Calculated properties

Calculations on Al(dmap)I2* → AlI2* + dmap* on the Al-terminated Ni2Al3(10-11) surface (dmap: 1-dimethylamino-2-propoxide) with r²SCAN+rVV10//rev-vdW-DF2 (remark: this method puts whole depositions too far uphill) yield a reaction energy for separately adsorbed reactants and products of -0.22 eV.

Calculations on the reaction NH3* + I* → NH2* + HI* on Co/Si-terminated CoSi2(110) with r²SCAN+rVV10//rev-vdW-DF2 (remark: not checked against measurements) yield a reaction energy for separately adsorbed reactants and products of 1.09 eV.

With HSE06-D3(BJ)//r²SCAN+rVV10 with a ωB97M-V cluster correction, we obtain for the etch step (*O)2SiF2 + HCl(g) + NH3(g) → (*O)SiClF2 + *OH + NH3(g) (HCl breaking the Si-O back bond, with NH3 as the proton's relay; once the site has reacted with 1 HF) on α-cristobalite SiO2(101) with 4.9 single silanols per nm² (1.63 nm² cell) (remark: not checked against measurements) an energy of reaction for infinitely separated reactants and products of 0.22 eV and a ΔE_rxn from isolated reactants to adsorbed products (before desorption) of -0.45 eV.

With optB88-vdW//rev-vdW-DF2, we obtain for the reaction SiH2I2* → SiHI2* + H* on Si-terminated IrSi(011) (axes b < a < c) precovered with 2.5 CH2CHCH2 per nm² (1.57 nm² cell) (remark: not checked against measurements; it may split as it lands; the layer rearranges into a higher form than its reference, and a lower one may exist) a reaction energy for separately adsorbed reactants and products of -1.64 eV.

With optB88-vdW//rev-vdW-DF2, we obtain for the reaction Al(CH3)3* → Al(CH3)2* + CH3* on Al/Ni-terminated NiAl(110) precovered with 22.4 Ni per nm² (0.94 nm² cell) (remark: this method puts whole depositions too far uphill; the surface itself rearranges; the program warned about an electronic state; the layer rearranges into a higher form than its reference, and a lower one may exist; an adsorbed state may be short-lived; the layer rearranges into a lower form than its reference) a reaction energy for separately adsorbed reactants and products of -0.14 eV.

Calculations on the dissociation of adsorbed CHOH into adsorbed COH and H on Ir(100) with RPBE//rev-vdW-DF2 (remark: not checked against measurements) yield a reaction energy for separately adsorbed reactants and products of -0.51 eV.

Calculations on the reaction OCHCHCO* → OCCHCO* + H* on Rh(100) with rev-vdW-DF2 (remark: not checked against measurements) yield a reaction energy for separately adsorbed reactants and products of 0.19 eV.

With RPBE//rev-vdW-DF2, we obtain for the splitting of surface-bound AlH(CH3)2 into surface-bound Al(CH3)2 and H on the Al/Ir-terminated (110) face of IrAl already carrying 15.6 adsorbed iridium atoms per square nanometer (in-plane cell area 1.02 nm²) (remark: this method puts whole depositions too far uphill; a bond is so stretched that an adsorbate may be little more than its pieces; a pose with a barely broken bond is lower; an adsorbed state may be short-lived; it may split as it lands) a reaction energy for separately adsorbed reactants and products of -0.08 eV.

With RPBE//r²SCAN+rVV10, we obtain for the reaction O-H* + (O)2ZrCl2* → (O)3ZrCl* + HCl (later ligand exchange; following O-H* + ZrCl4 → O-ZrCl3* + HCl and then O-H* + O-ZrCl3* → (O)2ZrCl2* + HCl; the grafted Zr is bonded to two O and one OH of the surface) on hydroxylated α-Al2O3(0001) with 15.3 bridging OH/nm² (A = 1.37 nm² per surface cell) (remark: not checked against measurements; other bonds change too) a reaction energy with products at infinite separation of 0.93 eV.

With r²SCAN+rVV10, we obtain for the reaction Si-O + CH3OH → Si-OCH3 + H-O of one molecule with one Si-O bond in a-La2Si2O7 (reaction at Si in 4-fold O coordination, cleaving a representative 1.64 Å bond to O that is linked to 1 Si and 2 La at 95° and 118° to the cleaved bond) (remark: this method missed its lab check on reaction energies; a learned potential made the glass; other bonds change too; the search is unsure in glasses with a metal; the molecule splits at another bond first) a reaction energy ΔE referenced to the isolated molecule and the bare glass, negative if favorable of 1.73 eV.

With RPBE//rev-vdW-DF2, we obtain for the reaction Hf(CH3)2Cp2* + H* → Hf(CH3)Cp2* + CH4* on Si-terminated HfSi(210) (axes b < c < a) (remark: this method puts whole depositions too far uphill) a reaction energy for separately adsorbed reactants and products of -0.17 eV.

With rev-vdW-DF2, we obtain for the loss of one O atom from adsorbed CCO to the Mo(321) surface, leaving C2* and O*, at an oxygen precoverage of 18.9 atoms per nm² (in-plane cell area 1.11 nm²) (remark: not checked against measurements; the surface itself rearranges; the layer rearranges into a lower form than its reference; an adsorbed state may be short-lived; the layer rearranges into a higher form than its reference, and a lower one may exist; the layer has a lower arrangement that the search missed; may include a further rebuilding of the surface) a reaction energy for separately adsorbed reactants and products of 0.89 eV.